First-principles data

DySiO (space group R-3m), (0001) surface by r²SCAN+rVV10 (remark: 4f levels left out) => ionization energy 3.26 eV